Simulation summary

[DFT (LDA)] charge-compensated Gd/Ce co-doped polar orthorhombic Hf₀.₅Zr₀.₅O₂ (Pca2_1) with Gd on 6.25% and Ce on 3.12% of cation sites and vacancies on 1.56% of O sites, stress-free, one quasi-random Zr15Hf14Gd2CeO63 cell, lowest unconstrained path found for polarization reversal in 32 formula units (remark: not checked against measurements): ferroelectric switching barrier = 30.7 meV per formula unit
[HSE06 on r2SCAN+rVV10 geometries] polar orthorhombic (Pca21) Hf0.5Zr0.5O2 with Ga on 6.25% of the cation sites and compensating vacancies on 1.56% of the O sites, (001) film at +1% biaxial strain, one quasi-random Hf15Zr15Ga2O63 cell, uniform polarization reversal with oxygen crossing the cation planes, through Pbcm (remark: not checked against measurements): ferroelectric switching barrier = 185.7 meV per formula unit
[DFT (r2SCAN)] wurtzite GaN containing 16.7 at.% yttrium relative to total cations, (0001) film at +3% biaxial strain, one quasi-random Ga40Y8N48 cell, uniform polarization reversal through the layered hexagonal structure (remark: not checked against measurements): ferroelectric switching barrier = 325.0 meV per formula unit, E_reversed − E_initial (dopants fixed in place) = 0.1 meV per formula unit
[HSE06 on r2SCAN+rVV10 geometries] wurtzite GaN with Y on 16.7% of the cation sites, stress-free, one quasi-random Ga40Y8N48 cell, uniform polarization reversal through the layered hexagonal structure (remark: not checked against measurements): ferroelectric switching barrier = 360.6 meV per formula unit
[DFT (LDA)] charge-compensated Y/Ce co-doped polar orthorhombic ZrO₂ (Pca2_1) with Y on 6.25% and Ce on 3.12% of cation sites and vacancies on 1.56% of O sites, stress-free, one quasi-random Zr29Y2CeO63 cell, uniform polarization reversal through the tetragonal structure (remark: not checked against measurements): ferroelectric switching barrier = 25.9 meV per formula unit, E_reversed − E_initial (dopants fixed in place) = 21.7 meV per formula unit, spontaneous polarization P_s (half the switched charge along c) = 45.5 μC cm⁻²
[DFT (r2SCAN)] polar orthorhombic ZrO₂ (space group 29) with cation-site Sr at 3.12% and compensating O vacancies on 1.56% of the O sublattice, (111) film at +3% biaxial strain, one quasi-random Zr31SrO63 cell, lowest unconstrained path found for polarization reversal in 32 formula units (remark: not checked against measurements): ferroelectric switching barrier = 9.8 meV per formula unit
[HSE06 on r2SCAN+rVV10 geometries] germanium-doped Hf₀.₅Zr₀.₅O₂ in the polar Pca2_1 phase, Ge on 18.8% of cation sites, stress-free, one quasi-random Hf13Zr13Ge6O64 cell, uniform polarization reversal with oxygen crossing the cation planes, through Pbcm (remark: not checked against measurements; the polar phase is strongly distorted): ferroelectric switching barrier = 240.0 meV per formula unit
[DFT (PBEsol)] polar orthorhombic (Pca21) Hf0.5Zr0.5O2 with Ni on 9.38% of the cation sites and compensating vacancies on 4.69% of the O sites, stress-free, one quasi-random Zr15Hf14Ni3O61 cell, uniform polarization reversal through the tetragonal structure (remark: not checked against measurements): ferroelectric switching barrier = 36.4 meV per formula unit, E_reversed − E_initial (dopants fixed in place) = 23.7 meV per formula unit
[DFT (LDA)] polar orthorhombic Hf₀.₅Zr₀.₅O₂ (space group 29) with cation-site Y at 6.25% and compensating O vacancies on 1.56% of the O sublattice, (111) film at -2% biaxial strain, one quasi-random Hf15Zr15Y2O63 cell, lowest unconstrained path found for polarization reversal in 32 formula units (remark: not checked against measurements): ferroelectric switching barrier = 33.2 meV per formula unit
[r2SCAN+rVV10] polar orthorhombic ZrO₂ (space group 29) with cation-site Al at 6.25% and compensating O vacancies on 1.56% of the O sublattice, (111) film at +2% biaxial strain, one quasi-random Zr30Al2O63 cell, lowest unconstrained path found for polarization reversal in 32 formula units (remark: not checked against measurements; the polar phase is strongly distorted): ferroelectric switching barrier = 60.4 meV per formula unit
[DFT (PBEsol)] wurtzite Al₀.₇₅Sc₀.₂₅N doped with Mg on 12.5% of cation sites and charge-compensated by vacancies on 4.17% of the N sites, stress-free, one quasi-random Al30Sc12Mg6N46 cell, uniform polarization reversal through the layered hexagonal structure (remark: not checked against measurements): ferroelectric switching barrier = 40.7 meV per formula unit, E_reversed − E_initial (dopants fixed in place) = 7.2 meV per formula unit
[DFT (PBEsol)] wurtzite AlN containing 8.33 at.% lanthanum relative to total cations, (0001) film at -2% biaxial strain, one quasi-random Al44La4N48 cell, uniform polarization reversal through the layered hexagonal structure (remark: not checked against measurements): ferroelectric switching barrier = 525.4 meV per formula unit, E_reversed − E_initial (dopants fixed in place) = 0.6 meV per formula unit, spontaneous polarization P_s (half the switched charge along c) = 136.1 μC cm⁻²
[DFT (LDA)] wurtzite ZnO doped with 25% Mg on the cation sites, with the dopants aligned in continuous columns along the c axis, stress-free, Zn36Mg12O48 cell, lowest unconstrained path found for polarization reversal in 48 formula units (remark: not checked against measurements): ferroelectric switching barrier = 61.6 meV per formula unit
[DFT (PBEsol)] charge-compensated Gd/Ti co-doped polar orthorhombic ZrO₂ (Pca2_1) with Gd on 6.25% and Ti on 3.12% of cation sites and vacancies on 1.56% of O sites, stress-free, one quasi-random Zr29Gd2TiO63 cell, lowest unconstrained path found for polarization reversal in 32 formula units (remark: not checked against measurements): ferroelectric switching barrier = 14.1 meV per formula unit
[DFT (r2SCAN)] wurtzite GaN containing 16.7 at.% boron relative to total cations, (0001) film at +2% biaxial strain, one quasi-random Ga40B8N48 cell, uniform polarization reversal through the layered hexagonal structure (remark: not checked against measurements): ferroelectric switching barrier = 371.2 meV per formula unit, E_reversed − E_initial (dopants fixed in place) = 4.9 meV per formula unit
[DFT (LDA)] wurtzite AlN containing 33.3 at.% scandium relative to total cations, (0001) film at +1% biaxial strain, one quasi-random Al32Sc16N48 cell, uniform polarization reversal through the layered hexagonal structure (remark: not checked against measurements): ferroelectric switching barrier = 116.9 meV per formula unit, E_reversed − E_initial (dopants fixed in place) = 1.4 meV per formula unit
[DFT (PBEsol)] polar orthorhombic HfO₂ (space group 29) with cation-site Ba at 3.12% and compensating O vacancies on 1.56% of the O sublattice, (001) film at +2% biaxial strain, one quasi-random Hf31BaO63 cell, lowest unconstrained path found for polarization reversal in 32 formula units (remark: not checked against measurements; the path passes a structure below both polar states; its saddle is one of uniform reversal): ferroelectric switching barrier = 19.7 meV per formula unit
[DFT (r2SCAN)] wurtzite AlN containing 16.7 at.% scandium relative to total cations, stress-free, one quasi-random Al40Sc8N48 cell, lowest unconstrained path found for polarization reversal in 48 formula units (remark: not checked against measurements): ferroelectric switching barrier = 74.0 meV per formula unit
[DFT (LDA)] wurtzite GaN containing 25 at.% gadolinium relative to total cations, stress-free, one quasi-random Ga36Gd12N48 cell, uniform polarization reversal through the layered hexagonal structure (remark: not checked against measurements): ferroelectric switching barrier = 318.3 meV per formula unit, E_reversed − E_initial (dopants fixed in place) = 9.8 meV per formula unit
[DFT (PBEsol)] ferroelectric Pca21-phase ZrO₂ with uncompensated V_O (3.12% of O sites), stress-free, Zr32O62 cell, uniform polarization reversal through the tetragonal structure (remark: not checked against measurements): ferroelectric switching barrier = 44.3 meV per formula unit, E_reversed − E_initial (dopants fixed in place) = 0.2 meV per formula unit, spontaneous polarization P_s (half the switched charge along c) = 56.8 μC cm⁻²
[DFT (r2SCAN)] wurtzite GaN with Sc on 33.3% of the cation sites, with the dopants confined to every second basal plane, stress-free, Ga32Sc16N48 cell, lowest unconstrained path found for polarization reversal in 48 formula units (remark: not checked against measurements): ferroelectric switching barrier = 82.8 meV per formula unit
[r2SCAN+rVV10] charge-compensated La/Ge co-doped polar orthorhombic Hf₀.₅Zr₀.₅O₂ (Pca2_1) with La on 12.5% and Ge on 6.25% of cation sites and vacancies on 3.12% of O sites, stress-free, one quasi-random Hf13Zr13La4Ge2O62 cell, uniform polarization reversal with oxygen crossing the cation planes, through Pbcm (remark: not checked against measurements; includes an atom's hop to another site): ferroelectric switching barrier = 186.2 meV per formula unit, E_reversed − E_initial (dopants fixed in place) = 31.0 meV per formula unit, spontaneous polarization P_s (half the switched charge along c) = 75.5 μC cm⁻²
[r2SCAN+rVV10] wurtzite AlN with Ca on 8.33% of the cation sites and Ge on 8.33% of the cation sites, stress-free, one quasi-random Al40Ca4Ge4N48 cell, uniform polarization reversal through the layered hexagonal structure (remark: not checked against measurements): ferroelectric switching barrier = 253.3 meV per formula unit, E_reversed − E_initial (dopants fixed in place) = 3.9 meV per formula unit, spontaneous polarization P_s (half the switched charge along c) = 131.7 μC cm⁻²
[DFT (PBEsol)] polar orthorhombic ZrO₂ (space group 29) with cation-site Sc at 6.25% and compensating O vacancies on 1.56% of the O sublattice, (001) film at -3% biaxial strain, one quasi-random Zr30Sc2O63 cell, lowest unconstrained path found for polarization reversal in 32 formula units (remark: not checked against measurements; the path passes a structure below both polar states): ferroelectric switching barrier = 21.3 meV per formula unit
[DFT (PBEsol)] polar orthorhombic (Pca21) ZrO2 with Gd on 6.25% of the cation sites and compensating vacancies on 1.56% of the O sites, (001) film at +1% biaxial strain, one quasi-random Zr30Gd2O63 cell, uniform polarization reversal with the polar and spacer layers swapping roles (remark: not checked against measurements): ferroelectric switching barrier = 22.8 meV per formula unit, E_reversed − E_initial (dopants fixed in place) = 2.9 meV per formula unit, spontaneous polarization P_s (half the switched charge along c) = 44.9 μC cm⁻²
[DFT (PBEsol)] polar orthorhombic ZrO₂ (space group 29) with cation-site Lu at 12.5% and compensating O vacancies on 3.12% of the O sublattice, stress-free, one quasi-random Zr28Lu4O62 cell, uniform polarization reversal through the tetragonal structure (remark: not checked against measurements): ferroelectric switching barrier = 11.2 meV per formula unit, E_reversed − E_initial (dopants fixed in place) = 1.5 meV per formula unit, spontaneous polarization P_s (half the switched charge along c) = 38.0 μC cm⁻²
[r2SCAN+rVV10] Al,F-codoped polar orthorhombic Hf₀.₅Zr₀.₅O₂ (Pca2₁) with Al on 3.12% of cation sites and F on 1.56% of anion sites, stress-free, one quasi-random Zr16Hf15AlO63F cell, uniform polarization reversal through the tetragonal structure (remark: not checked against measurements): ferroelectric switching barrier = 52.3 meV per formula unit, E_reversed − E_initial (dopants fixed in place) = 11.1 meV per formula unit, spontaneous polarization P_s (half the switched charge along c) = 49.9 μC cm⁻²
[DFT (PBEsol)] polar orthorhombic (Pca21) Hf0.5Zr0.5O2 with Dy on 6.25% of the cation sites and compensating vacancies on 1.56% of the O sites, stress-free, one quasi-random Hf15Zr15Dy2O63 cell, uniform polarization reversal with the polar and spacer layers swapping roles (remark: not checked against measurements): ferroelectric switching barrier = 46.1 meV per formula unit, E_reversed − E_initial (dopants fixed in place) = 17.0 meV per formula unit, spontaneous polarization P_s (half the switched charge along c) = 49.0 μC cm⁻²
[DFT (LDA)] polar orthorhombic Hf₀.₅Zr₀.₅O₂ (space group 29) with cation-site Sr at 3.12% and compensating O vacancies on 1.56% of the O sublattice, stress-free, one quasi-random Zr16Hf15SrO63 cell, uniform polarization reversal through the tetragonal structure (remark: not checked against measurements): ferroelectric switching barrier = 49.0 meV per formula unit, E_reversed − E_initial (dopants fixed in place) = 27.2 meV per formula unit, spontaneous polarization P_s (half the switched charge along c) = 51.0 μC cm⁻²
[HSE06 on r2SCAN+rVV10 geometries] germanium-doped Hf₀.₅Zr₀.₅O₂ in the polar Pca2_1 phase, Ge on 6.25% of cation sites, (111) film at +1% biaxial strain, one quasi-random Hf15Zr15Ge2O64 cell, lowest unconstrained path found for polarization reversal in 32 formula units (remark: not checked against measurements; the saddle is unconfirmed): ferroelectric switching barrier = 12.3 meV per formula unit
[DFT (LDA)] wz-ZnO, (0001) film at 0% biaxial strain, lowest unconstrained path found for polarization reversal in 48 formula units (remark: not checked against measurements): ferroelectric switching barrier = 69.4 meV per formula unit
[r2SCAN+rVV10] wurtzite GaN containing 8.33 at.% boron relative to total cations, (0001) film at -2% biaxial strain, one quasi-random Ga44B4N48 cell, uniform polarization reversal through the layered hexagonal structure (remark: not checked against measurements): ferroelectric switching barrier = 555.7 meV per formula unit, E_reversed − E_initial (dopants fixed in place) = -0.1 meV per formula unit